HSEsol predicts that a (001) film of Na₂TiO₃ (about 8 Å thick, with lithium in place of the outermost sodium) has an ionization energy of 7.33 eV. DFT (r2SCAN) predicts that a neutral tellurium monovacancy (next to 3 In) in a sheet of InSbSeTe₂ (calculated in a cell of 35 atoms) (remark: doubtful) has an ionization energy of 4.67 eV. DFT (PBEsol) gives the (010) surface of GaAl4P2Sb3 (space group Cm) (4.2 Å film) an ionization energy of 5.30 eV. DFT (PBEsol) predicts that the (11-20) surface of Y2NiZnO6 (space group R-3) (10.9 Å film) has an ionization energy of 6.23 eV. mTASK gives an InAl₃P₂As₂(0 1 0) slab (space group Cm) (10.0 Å slab) an ionization energy of 5.75 eV. hybrid DFT (HSE06) predicts that a Sc₃AuO₆(1 0 0) slab (space group P1̄) (9.6 Å slab) has an ionization energy of 6.63 eV. DFT (r2SCAN) gives a CdC₄N₂H₄Cl₂(1 0 0) slab (space group C2/m) (5.8 Å slab) an ionization energy of 6.61 eV. DFT (r2SCAN) predicts that a KCaSbI₆(112̄0) slab (space group P312) (15.7 Å slab) has an ionization energy of 6.42 eV. SCAN+rVV10 predicts that a sheet of HfPt₂S₃Se₃ (space group Cm) (2-layer) (remark: doubtful) has an ionization energy of 5.75 eV. DFT (PBEsol) predicts that a RbAuS₂(1 0 1) slab (space group P4/mbm) (14.5 Å slab) has an ionization energy of 4.45 eV. DFT (r2SCAN) gives a Cs₅AgBr₄(1 1 0) slab (space group I4/mmm) (14.5 Å slab) an ionization energy of 3.64 eV. r2SCAN+D3(BJ)-ATM gives a HfWO₄(1 1 0) slab (space group I4₁md) (9.6 Å slab) an ionization energy of 4.35 eV.